Computed values

compound; space group; case; method; remark; surface energy [J/m2]
InGaAsSb; P3m1; (112̄0) face, 8.6 Å slab; DFT (r2SCAN); doubtful: it includes the strain energy of another functional's geometry; 0.48
LaCuGa; P-62m; (10-10) surface, 18.2 Å film; DFT-PBEsol; -; 1.19